With RPBE on rescaled rev-vdW-DF2 geometries, we obtain for a layer of atomic O on the Cu(111) surface (5.9 × 10¹⁴ O atoms/cm²) (remark: the same calculation in rev-vdW-DF2 missed its lab check on pure metals) a mean adsorption energy per O atom (O taken from gaseous H2O minus H2, negative if exothermic) of 1.05 eV.
With DD-r2SCAN, we obtain for a vacancy–Nb defect pair (V(O)–Nb(Hf)) in monoclinic hafnium dioxide (O site with Hf coordination number 4 and average bond distance 2.20 Å, supercell moment 2 μB for charge -1, 1 μB for charge -2) (remark: the host also self-traps holes; such values missed their lab check) a vertical emission energy for radiative hole capture at charge state -2 of 5.10 eV.
With r2SCAN on HSE06 geometries, we obtain for an O interstitial (Oᵢ) in ordered Hf₀.₅Zr₀.₅O₂ (Pc, #7) (polar orthorhombic phase, Hf and Zr in alternate (001) planes, charge +1, spin 1/2, about C1 symmetry, nucleus: O with 2 Zr at 2.13 to 2.32 Å and 2 Hf at 2.15 to 2.23 Å, 2.57 Å from the atom with the most spin) (remark: this charge is never the stable one) an electric quadrupole interaction constant eQV_zz/h of O-17 of -1.14 MHz and a site spin magnetisation (Voronoi-cell integration) of 0.017 electrons.
With transition-state theory on RPBE//r2SCAN+rVV10, we obtain for the reaction SiH2(g) + H* → SiH3* (insertion in a surface bond) at a surface Si atom at a step's edge on H-passivated 4H-SiC(0001̄) surface with bilayer steps (2.62 nm² surface cell) (remark: not checked against measurements) a log₁₀ of the first-order rate constant for reaction from the adsorbed state, in s⁻¹, at 1100 °C of 11.8, a log₁₀ of the first-order rate constant for reaction from the adsorbed state, in s⁻¹, at 1350 °C of 11.9 and a log₁₀ of the first-order rate constant for reaction from the adsorbed state, in s⁻¹, at 1600 °C of 12.0.